{"formula": "reaction of aqueous NH2O⁻ with Si(OSiH3)2(SiH3)-H (a cluster model of the native oxide on silicon) that breaks the Si-H bond", "case": "3 further explicit waters, etchant at 1 mol/L, associative path", "xc": "ωB97M-V/SMD//B3LYP-D4", "remark": "this method missed its lab check", "E_el(reactant complex) − E_el(separated reactants) [kJ mol⁻¹]": -45.5, "E_elec rel. to isolated reactants (INT, adduct) [kJ mol⁻¹]": -96.8, "ΔE_el(TS2, Si–H cleavage + H transfer) vs. separated reactants [kJ mol⁻¹]": -26.4, "ΔE_elec of the product complex vs. separated reactants [kJ mol⁻¹]": -156.7}
{"formula": "aqueous oxidation of the Si-H bond of SiH2(CH3)-H (a cluster model of hydrogen-rich SiC or SiCO) by peracetic acid", "case": "3 further explicit waters, etchant at 1 mol/L, multistep oxidation", "xc": "ωB97M-V/SMD//B3LYP-D4", "remark": "this method missed its lab check", "E_el(reactant complex) − E_el(separated reactants) [kJ mol⁻¹]": -20.9, "ΔE‡_el (separated reactants → TS1, Si-O bond formation) [kJ mol⁻¹]": 74.8, "E_elec rel. to isolated reactants (INT, adduct) [kJ mol⁻¹]": 65.1, "SCF energy of TS2 relative to the separated reactants, H-O bond making, Si-H and O-O bond rupture with H transfer [kJ mol⁻¹]": 102.0, "ΔE_elec of the product complex vs. separated reactants [kJ mol⁻¹]": -468.3}
{"formula": "aqueous cleavage of the Si-O bond of Si(OH)3-OC2H5 (a cluster model of deposited SiO2) by water (helped by H3PO4)", "case": "3 further explicit waters, etchant at 1 mol/L, associative path", "xc": "ωB97M-V/SMD//B3LYP-D4", "remark": "this method missed its lab check", "E_el(reactant complex) − E_el(separated reactants) [kJ mol⁻¹]": -47.8, "electronic energy ΔE of transition state 1 (hydrogen transfer and Si–O bond formation) referenced to the free reactants [kJ mol⁻¹]": -8.1, "electronic energy change from the separated reactants to the first intermediate (adduct) [kJ mol⁻¹]": -14.6, "second-step (H transfer) transition-state electronic energy relative to the reactants at infinite separation [kJ mol⁻¹]": -5.2, "electronic energy change on forming the second intermediate (an adduct) from the isolated reactants [kJ mol⁻¹]": -14.7, "electronic energy of the third transition state (Si–O bond breaking) with respect to the separated reactants [kJ mol⁻¹]": -13.1}
{"formula": "Ga-N bond breaking by HF(aq) in GaN modeled as a Ga(NH2)2(NH3)-NHGa(NH2)2(NH3) cluster", "case": "3 further explicit waters, etchant at 1 mol/L, a path on which the metal first binds the new group", "xc": "ωB97M-V/SMD//B3LYP-D4", "remark": "this method missed its lab check; includes the metal's uptake of water; the metal may hold too few waters; forms with a further bridge, which can be much lower, were left out", "E_el(reactant complex) − E_el(separated reactants) [kJ mol⁻¹]": -262.5, "ΔE‡_el (separated reactants → TS1, Ga-F bond formation) [kJ mol⁻¹]": -221.3, "electronic energy change from separated reactants to the intermediate in which the metal has gained a ligand other than water and the bond is still intact [kJ mol⁻¹]": -231.9, "electronic energy ΔE of the second TS (rupture of the Ga–N bond) measured from the separated reactants [kJ mol⁻¹]": -191.9, "ΔE_elec of the product complex vs. separated reactants [kJ mol⁻¹]": -242.2}
{"formula": "the aqueous cleavage of the Si-H bond of SiH(GeH3)2-H (a cluster model of SiGe) by acid hydrolysis with H3O⁺", "case": "3 further explicit waters, etchant at 1 mol/L, direct path with no adduct", "xc": "ωB97M-V/SMD//B3LYP-D4", "remark": "this method missed its lab check; probably too high, as the hydronium must stay beside the bond", "E_el(reactant complex) − E_el(separated reactants) [kJ mol⁻¹]": -24.1, "ΔE_elec of the TS relative to the reactant asymptote, Si-O forms, Si-H breaks, 3 H transfers [kJ mol⁻¹]": 80.8, "ΔE_elec of the product complex vs. separated reactants [kJ mol⁻¹]": -46.5}
{"formula": "Ge–Ge bond-breaking reaction between water and GeH(GeH3)2-GeH3 (a cluster representing germanium) under aqueous conditions with H3PO4 as the assisting species", "case": "3 further explicit waters, etchant at 1 mol/L, direct path with no adduct", "xc": "ωB97M-V/SMD//B3LYP-D4", "remark": "this method missed its lab check", "E_el(reactant complex) − E_el(separated reactants) [kJ mol⁻¹]": -35.9, "electronic energy of the reaction intermediate (bond broken, new group bound to the centre) relative to the isolated reactants [kJ mol⁻¹]": 117.6, "second-step (H transfer) transition-state electronic energy relative to the reactants at infinite separation [kJ mol⁻¹]": 123.0, "ΔE_elec of the product complex vs. separated reactants [kJ mol⁻¹]": -0.7}
{"formula": "the aqueous cleavage of the Zr-N bond of ZrF3-NH2 (a cluster model of the oxidised surface of a nitride of Zr) by HF", "case": "3 further explicit waters, etchant at 1 mol/L, a path on which the metal first binds the new group", "xc": "ωB97M-V/SMD//B3LYP-D4", "remark": "this method missed its lab check; includes the metal's uptake of water; the metal may hold too few waters", "E_el(reactant complex) − E_el(separated reactants) [kJ mol⁻¹]": -200.7, "electronic energy ΔE of transition state 1 (hydrogen transfer and Zr–F bond formation) referenced to the free reactants [kJ mol⁻¹]": -178.7, "electronic energy change from separated reactants to the intermediate in which the metal has gained a ligand other than water and the bond is still intact [kJ mol⁻¹]": -247.0, "electronic energy ΔE of the second TS (rupture of the Zr–N bond) measured from the separated reactants [kJ mol⁻¹]": -209.4, "ΔE_elec of the product complex vs. separated reactants [kJ mol⁻¹]": -255.8}
{"formula": "the aqueous oxidation of the Si-H bond of Si-H on the dimer of a nine-atom cage cut from Si(100) and capped with H (a cluster model of silicon) by H2SO5", "case": "3 further explicit waters, etchant at 1 mol/L, its parts already together, one-step oxidation", "xc": "ωB97M-V/SMD//B3LYP-D4", "remark": "this method missed its lab check", "E_el(reactant complex) − E_el(separated reactants) [kJ mol⁻¹]": -23.3, "ΔE_elec of the product complex vs. separated reactants [kJ mol⁻¹]": -456.2}
{"formula": "H3O⁺-driven hydrolytic Si–O bond breaking in aqueous solution for Si(CF3)(OH)2–OSiH3, a cluster model of a low-k film or silane monolayer", "case": "3 further explicit waters, etchant at 1 mol/L, associative path", "xc": "ωB97M-V/SMD//B3LYP-D4", "remark": "this method missed its lab check; probably too high, as the hydronium must stay beside the bond", "E_el(reactant complex) − E_el(separated reactants) [kJ mol⁻¹]": -42.0, "ΔE‡_el (separated reactants → TS1, Si-O bond formation) [kJ mol⁻¹]": -19.6, "electronic energy change from the separated reactants to the first intermediate (adduct) [kJ mol⁻¹]": -26.0, "second-step (H transfer) transition-state electronic energy relative to the reactants at infinite separation [kJ mol⁻¹]": 5.8, "electronic energy change on forming the second intermediate (an adduct) from the isolated reactants [kJ mol⁻¹]": 1.0, "electronic energy at the third saddle point (breaking Si···O bond, transfer of H) with the separated reactants taken as zero [kJ mol⁻¹]": 15.9}
{"formula": "the aqueous cleavage of the Si-O bond of SiH(GeH3)2-OH (a cluster model of SiGe) by HF", "case": "3 further explicit waters, etchant at 1 mol/L, associative path", "xc": "ωB97M-V/SMD//B3LYP-D4", "remark": "this method missed its lab check", "E_el(reactant complex) − E_el(separated reactants) [kJ mol⁻¹]": -37.6, "TS1 electronic energy relative to infinitely separated reactants (Si-F bond forming, 2 H transfers) [kJ mol⁻¹]": 2.7, "E_elec rel. to isolated reactants (INT, adduct) [kJ mol⁻¹]": -7.1, "ΔE_el(TS2, Si–O cleavage + 2 H transfers) vs. separated reactants [kJ mol⁻¹]": -1.1, "ΔE_elec of the product complex vs. separated reactants [kJ mol⁻¹]": -49.3}
{"formula": "Si-H bond of Si(SiH3)F2-H, a model cluster for silicon, oxidized by aqueous H2O2 in the presence of F⁻", "case": "3 further explicit waters, etchant at 1 mol/L, its parts already together, multistep oxidation", "xc": "ωB97M-V/SMD//B3LYP-D4", "remark": "this method missed its lab check", "E_el(reactant complex) − E_el(separated reactants) [kJ mol⁻¹]": -39.2, "electronic energy ΔE of transition state 1 (hydrogen transfer and Si–O bond formation) referenced to the free reactants [kJ mol⁻¹]": -18.6, "E_elec rel. to isolated reactants (INT, adduct) [kJ mol⁻¹]": -43.0, "electronic energy of the second transition state relative to the separated reactants (Si-F forms, H-O forms, Si-H breaks, O-O breaks and H transfer) [kJ/mol]": 21.9, "ΔE_elec of the product complex vs. separated reactants [kJ mol⁻¹]": -533.7}